Calculated properties

BeB2ON2 in Cmc21 by DFT (r2SCAN) => bulk modulus 312 GPa
ThRh₂In in P6₃/mmc by DFT (r2SCAN) => bulk modulus 139 GPa
CoGa in P213 by DFT-PBEsol => bulk modulus 179 GPa
Sc₂Te₃ in R-3m by r²SCAN+D4 => bulk modulus 28 GPa
BaIr₂O₆ in P-31m by DFT (r2SCAN) => bulk modulus 96 GPa
La16Ni7CoO32 in P2/m by r²SCAN+U => bulk modulus 136 GPa
RhPdP in Pnma by DFT (r2SCAN) => bulk modulus 189 GPa
La₄AlN₃ in P4/nmm by DFT (r2SCAN) => bulk modulus 78 GPa
GdCo3B2 in P6/mmm by DFT (r2SCAN) => bulk modulus 205 GPa
Ca₄Bi₂O in I4/mmm by DFT (r2SCAN) => bulk modulus 49 GPa
Ti₅CN₄ in I4/m by DFT (r2SCAN) => bulk modulus 289 GPa
Cu₄Te₂SCl in I-42m by DFT (r2SCAN) => bulk modulus 60 GPa